Computed values

Q: What does ωB97X-D3(BJ) give for the gas-phase protolysis RhCl(CO)2 + H2O2 → Rh(OOH)(CO)2 + HCl?
A: The 298 K reaction entropy at 1 bar is -27.6 J/(mol K) and the zero-point vibrational energy contribution to the heat of reaction is -7.5 kJ/mol.

Task: estimate the ωB97X-D3(BJ) result for the gas-phase abstraction RuF5 + SiH3 → RuF4 + SiH3F.
Answer: 298 K reaction entropy at 1 bar 3.9 J/(mol K) and zero-point vibrational energy contribution to the heat of reaction 8.3 kJ/mol

Q: What does ωB97X-D3(BJ) give for the gas-phase reaction Hf(CH3)2Cp2 + SiH(OSiH3)3 → Hf(Si(OSiH3)3)(CH3)Cp2 + CH4 (second reactant: a molecular model of a hydride; surface modeled: silica)?
A: The 298 K reaction entropy at 1 bar is -46.4 J/(mol K) and the zero-point vibrational energy contribution to the heat of reaction is 2.7 kJ/mol.

Q: What does ωB97X-D3(BJ) give for the gas-phase reaction HCl + Si(OCH3)(OSiH3)3 → CH3OH + SiCl(OSiH3)3 (second reactant: a molecular model of a methoxy group; surface modeled: silica)?
A: The 298 K reaction entropy at 1 bar is 23.2 J/(mol K) and the zero-point vibrational energy contribution to the heat of reaction is 8.7 kJ/mol.

Task: estimate the ωB97X-D3(BJ) result for the gas-phase reaction SiCl(CH3)3 + Si(OH)3(Si(OH)3) → Si(CH3)3(Si(OH)3) + SiCl(OH)3 (second reactant: a molecular model of an oxygen vacancy, which is an Si-Si bond; surface modeled: silica).
Answer: 298 K reaction entropy at 1 bar 25.9 J/(mol K) and zero-point vibrational energy contribution to the heat of reaction -2.5 kJ/mol

Q: What does ωB97X-D3(BJ) give for the gas-phase oxidative addition Ru(C2H5)Cp(CO) + CH4 → RuH(C2H5)(CH3)Cp(CO)?
A: The 298 K reaction entropy at 1 bar is -143.9 J/(mol K) and the zero-point vibrational energy contribution to the heat of reaction is 8.1 kJ/mol.

Task: estimate the ωB97X-D3(BJ) (ωB97X-V for some structures) result for the gas-phase reaction MoOF4 + Si(OH)(NH2)3 → MoO(OSi(NH2)3)F3 + HF (second reactant: a molecular model of a silanol on nitride; surface modeled: silicon nitride) (remark: the new group bends back onto the metal, which a surface may not allow).
Answer: 298 K reaction entropy at 1 bar -40.1 J/(mol K) and zero-point vibrational energy contribution to the heat of reaction -4.2 kJ/mol

Task: estimate the ωB97X-D3(BJ) result for the vapor-phase ligand metathesis of GeH4 with Zn(C2H5)2 giving GeH3CH2CH3 and ZnH(C2H5).
Answer: 298 K reaction entropy at 1 bar 15.4 J/(mol K) and zero-point vibrational energy contribution to the heat of reaction 1.6 kJ/mol

Q: What does ωB97X-D3(BJ) give for the vapor-phase oxidative addition (OA) step RhCl(CO) + N2H4 → Rh(NH2)2Cl(CO)?
A: The 298 K reaction entropy at 1 bar is -170.1 J/(mol K) and the zero-point vibrational energy contribution to the heat of reaction is 3.7 kJ/mol.

Task: estimate the ωB97X-D3(BJ) result for the vapor-phase oxidative addition (OA) step RuH2(PF3)3 + H2 → RuH4(PF3)3 (remark: a species has a lower, rearranged form).
Answer: 298 K reaction entropy at 1 bar -120.6 J/(mol K) and zero-point vibrational energy contribution to the heat of reaction 12.5 kJ/mol

Task: estimate the ωB97X-D3(BJ) result for the vapor-phase oxidative addition (OA) step W(CO)5 + CH3CH2I → W(C2H5)I(CO)5.
Answer: 298 K reaction entropy at 1 bar -168.0 J/(mol K) and zero-point vibrational energy contribution to the heat of reaction 2.6 kJ/mol

Q: What does ωB97X-D3(BJ) (ωB97X-V for some structures) give for the gas-phase reaction Ru(tmm)(CO)2 + C6H5OH → RuH(OC6H5)(tmm)(CO)2 (second reactant: a molecular model of a phenolic hydroxyl; surface modeled: an oxidised carbon mask, or a resist; tmm: trimethylenemethane) (remark: a species has a lower, rearranged form; a species is a high-lying triplet, not what would really form)?
A: The 298 K reaction entropy at 1 bar is -141.9 J/(mol K) and the zero-point vibrational energy contribution to the heat of reaction is -19.7 kJ/mol.

Q: What does ωB97X-D3(BJ) give for the gas-phase reaction Si(CH3)3(N(CH3)2) + Si(OH)2(OSiH3)2 → Si(CH3)3(OSi(OH)(OSiH3)2) + HN(CH3)2 (second reactant: a molecular model of a geminal silanol; surface modeled: silica)?
A: The 298 K reaction entropy at 1 bar is -11.1 J/(mol K) and the zero-point vibrational energy contribution to the heat of reaction is 3.3 kJ/mol.

Q: What does ωB97X-D3(BJ) give for the gas-phase oxidative addition Ir(acac)(CO) + N2H4 → Ir(acac)(NH2)2(CO) (acac: acetylacetonate)?
A: The 298 K reaction entropy at 1 bar is -171.7 J/(mol K) and the zero-point vibrational energy contribution to the heat of reaction is 0.8 kJ/mol.

Task: estimate the ωB97X-D3(BJ) result for the homogeneous gas reaction NbCl5 + CH3 → NbCl4 + CH3Cl (abstraction route).
Answer: 298 K reaction entropy at 1 bar 24.2 J/(mol K) and zero-point vibrational energy contribution to the heat of reaction 17.0 kJ/mol

Q: What does ωB97X-D3(BJ) give for the gas-phase oxygen transfer Co(CO)2(NO) + N2O → CoO(CO)2(NO) + N2 (remark: spin-contaminated; a species has a lower, rearranged form)?
A: The 298 K reaction entropy at 1 bar is 19.7 J/(mol K) and the zero-point vibrational energy contribution to the heat of reaction is -11.2 kJ/mol.

Q: What does ωB97X-D3(BJ) give for the vapor-phase ligand metathesis of MoOF4 with AlH3 giving MoH(O)F3 and AlH2F?
A: The 298 K reaction entropy at 1 bar is 28.8 J/(mol K) and the zero-point vibrational energy contribution to the heat of reaction is 5.6 kJ/mol.

Task: estimate the ωB97X-D3(BJ) result for the gas-phase silylation WH2Cp2 + SiH4 → WH2(SiH3)Cp + CpH (remark: a ground state's spin is unsure).
Answer: 298 K reaction entropy at 1 bar 85.3 J/(mol K) and zero-point vibrational energy contribution to the heat of reaction -5.0 kJ/mol

Q: What does ωB97X-D3(BJ) give for the vapor-phase oxidative addition (OA) step IrCl3 + HCl → IrHCl4?
A: The 298 K reaction entropy at 1 bar is -149.9 J/(mol K) and the zero-point vibrational energy contribution to the heat of reaction is 6.9 kJ/mol.

Task: estimate the ωB97X-D3(BJ) result for the gas-phase abstraction Cu(iPr-amd) + CH3 → Cu(CH3CH(CH3)NC(CH2)NCH(CH3)CH3) + CH4 (iPr-amd: N,N'-diisopropylacetamidinate).
Answer: 298 K reaction entropy at 1 bar -14.4 J/(mol K) and zero-point vibrational energy contribution to the heat of reaction 3.5 kJ/mol

Q: What does ωB97X-D3(BJ) give for the vapor-phase conversion of RhCl3 and N2O to RhOCl3 and N2 via oxygen transfer (remark: a ground state's spin is unsure)?
A: The 298 K reaction entropy at 1 bar is -10.6 J/(mol K) and the zero-point vibrational energy contribution to the heat of reaction is -6.1 kJ/mol.

Q: What does ωB97X-D3(BJ) give for the gas-phase reaction HfI4 + SiCl(OSiH3)3 → HfClI3 + SiI(OSiH3)3 (second reactant: a molecular model of a chloride; surface modeled: silica)?
A: The 298 K reaction entropy at 1 bar is 1.8 J/(mol K) and the zero-point vibrational energy contribution to the heat of reaction is -0.1 kJ/mol.

Q: What does ωB97X-D3(BJ) give for the silyl-transfer reaction ZrF4 + SiH4 → Zr(SiH3)F3 + HF in the gas phase?
A: The 298 K reaction entropy at 1 bar is 24.1 J/(mol K) and the zero-point vibrational energy contribution to the heat of reaction is -0.4 kJ/mol.

Task: estimate the ωB97X-D3(BJ) result for the vapor-phase ligand metathesis of HfI4 with AlCl3 giving HfClI3 and AlCl2I.
Answer: 298 K reaction entropy at 1 bar 26.6 J/(mol K) and zero-point vibrational energy contribution to the heat of reaction 0.0 kJ/mol

Q: What does ωB97X-D3(BJ) give for the gas-phase abstraction MoO2Cl2 + SiH3 → MoO2Cl + SiH3Cl?
A: The 298 K reaction entropy at 1 bar is 17.4 J/(mol K) and the zero-point vibrational energy contribution to the heat of reaction is 7.1 kJ/mol.

Q: What does ωB97X-D3(BJ) give for the gas-phase ligand exchange MoO2Br2 + Al(CH3)3 → MoO2(CH3)Br + Al(CH3)2Br?
A: The 298 K reaction entropy at 1 bar is 11.9 J/(mol K) and the zero-point vibrational energy contribution to the heat of reaction is 2.2 kJ/mol.

Q: What does ωB97X-D3(BJ) give for the gas-phase protolysis Rh(C2H4)2(acac) + HCOOH → Rh(C2H4)2(HCOO) + Hacac (Hacac: acetylacetone (enol), acac: acetylacetonate)?
A: The 298 K reaction entropy at 1 bar is 28.1 J/(mol K) and the zero-point vibrational energy contribution to the heat of reaction is -2.2 kJ/mol.

Task: estimate the ωB97X-D3(BJ) result for the gas-phase reaction SiCl(CH3)3 + Si(NH2)(OSiH3)3 → Si(CH3)3(NHSi(OSiH3)3) + HCl (second reactant: a molecular model of an amino group on oxide; surface modeled: silicon oxynitride).
Answer: 298 K reaction entropy at 1 bar -42.7 J/(mol K) and zero-point vibrational energy contribution to the heat of reaction -9.6 kJ/mol

Task: estimate the ωB97X-D3(BJ) result for the gas-phase ligand exchange Ir(MeCp)(chd) + AlCl3 → Ir(chd)Cl + Al(MeCp)Cl2 (chd: 1,3-cyclohexadiene).
Answer: 298 K reaction entropy at 1 bar 31.8 J/(mol K) and zero-point vibrational energy contribution to the heat of reaction -0.6 kJ/mol

Task: estimate the ωB97X-D3(BJ) result for the gas-phase reaction Hf(CH3O)(MeCp)2(CH3) + Si(NH2)4 → Hf(NHSi(NH2)3)(CH3O)(MeCp)(CH3) + MeCpH (second reactant: a molecular model of an amino group; surface modeled: silicon nitride; MeCpH: 1-methylcyclopentadiene) (remark: the new group bends back onto the metal, which a surface may not allow).
Answer: 298 K reaction entropy at 1 bar 17.5 J/(mol K) and zero-point vibrational energy contribution to the heat of reaction -2.5 kJ/mol

Task: estimate the ωB97X-D3(BJ) result for the homogeneous gas reaction Al(CH3)3 + OH → Al(CH2)(CH3)2 + H2O (abstraction route).
Answer: 298 K reaction entropy at 1 bar 13.7 J/(mol K) and zero-point vibrational energy contribution to the heat of reaction 1.1 kJ/mol

Task: estimate the ωB97X-D3(BJ) result for the vapor-phase ligand metathesis of AlF3 with SiH2Cl2 giving AlClF2 and SiH2ClF.
Answer: 298 K reaction entropy at 1 bar 15.0 J/(mol K) and zero-point vibrational energy contribution to the heat of reaction 0.6 kJ/mol